crystal; symmetry; case; functional; remark; result
AuYSrSTe2; #63; -; PET-OMAD-S+D3(BJ) (machine-learned potential); -; lowest optical phonon at the zone centre (negative if imaginary) 38.23 cm⁻¹
PbBrI; #166; at 1 GPa; rVV10; without LO-TO splitting; top optical phonon 138 cm-1
Ga3InP3Sb; #156; -; PBEsol+D3(BJ); without LO-TO splitting; top optical phonon 379 cm-1
CdNaPSe4; #82; -; DFT-PBEsol; -; energy of formation -0.41 eV/atom